Ge2N2O (space group Cmc21) by DFT-PBE → electron effective mass 0.32 m_0
TiCl4 (space group P2/c, No. 13) by rev-vdW-DF2 (remark: doubtful) → electron effective mass 3.72 m_0
Mg2C2O3Te3 (space group C2) by DFT-r2SCAN → electron effective mass 0.39 m_0
ordered Cd0.5Mg0.5Te (space group P3m1, No. 156), +0.8% biaxial strain in the (0001) plane by PBE+D3(BJ) → electron effective mass 0.12 m_0
Ag2InGaS4 (space group I-4, No. 82), +5.4% shear strain between [001] and [100] by DFT-PBE → electron effective mass 0.11 m_0
InGa5N6 (space group Cm), -1% biaxial strain in the (001) plane by DFT-PBEsol → electron effective mass 0.14 m_0
ZnTe by DFT (LDA) → electron effective mass 0.08 m_0; vs experimental value: electron mass 0.12 m_e (weighted average over directions)
BaPbO3 (space group Imma, No. 74), +1% uniaxial strain along [100], other dimensions held by DFT-PBEsol (remark: doubtful: the gap is so narrow that the bands may be inverted) → electron effective mass 0.60 m_0
Mg4SnSiO8 (space group P3m1), +1.5% uniaxial strain along [0001], other dimensions held by revTPSS → electron effective mass 0.40 m_0
CaTiO2S (space group P4/mmm, No. 123) by MS2 → electron effective mass 0.48 m_0
AlTaO4 (space group C2/m, No. 12) by DFT-PBE (remark: doubtful) → electron effective mass 1.29 m_0
Li4AgI5 (space group I4/mmm) by vdW-DF-cx → electron effective mass 0.79 m_0
SnTi2O6 (space group C222, No. 21) by DFT (LDA) → electron effective mass 1.70 m_0
MgZnW2O8 (space group P2, No. 3), -1% biaxial strain in the (001) plane by DFT-PBE → electron effective mass 1.90 m_0
SiO2 (space group Pccn, No. 56), +3% biaxial strain in the (100) plane by DFT-PBEsol → electron effective mass 0.51 m_0; vs experimental value: SiO2 (amorphous): electron mass 0.5 m_e (film, tunnelling effective mass, thermally grown thin oxide, Fowler-Nordheim tunnelling)
Ga2SeS, sheet by DFT-PBE → electron effective mass 0.19 m_0
CuScBr4 (space group C2/m, No. 12) by PBE+D3(BJ) (remark: doubtful) → electron effective mass 1.15 m_0
AlN (space group P63/mmc), +0.75% uniaxial strain along [11-20] by DFT-PBEsol (remark: doubtful) → electron effective mass 0.43 m_0
ordered Ge0.25Si0.75O2 (space group P3, No. 143) by DFT-PBEsol → electron effective mass 1.36 m_0
ScGaAl2O6 (space group P-3m1) by DFT-PBEsol → electron effective mass 0.43 m_0
SrBiSe2F, two-dimensional structure, on the lattice of SrBiS2F by DFT-PBEsol → electron effective mass 0.15 m_0
Sr2TiSnO6 (space group P4/mmm) by DFT-r2SCAN (remark: doubtful) → electron effective mass 1.89 m_0
Al3PAs2 (space group P3m1) by PW91 → electron effective mass 0.33 m_0
Na2KTlF6 (space group Fm-3m, No. 225) by DFT-PBE → electron effective mass 0.65 m_0